Calculated properties

crystal; symmetry; functional; calculated E_g [eV]
YSc2InN4; Cmmm; sX-LDA; 1.54